{"compound": "single layer PbSnTe2 of SnS type (upper: Sn and Te, lower: Pb and Te)", "system": "homogeneous ferroelectric switching, lattice constants fixed, s the path length over all atoms", "method": "r2SCAN+rVV10", "remark": "not checked against measurements", "energy change from the start of the path to s = 0.36 Å [meV per 4-atom cell]": 1.7, "energy change from the start of the path to s = 0.41 Å [meV per 4-atom cell]": 0.6, "energy change from the start of the path to s = 0.46 Å [meV per 4-atom cell]": 0.0}